compound, space group, functional, remark, energy relative to the Cmc21 structure [meV/atom]
cubic SnO, F-43m, r2SCAN+rVV10, doubtful: it includes the strain energy of another functional's geometry, 493.7